[r2SCAN+rVV10] AgMn2GeTe4 (I-42m): N(E_F) with SOC = 0.05 per eV per atom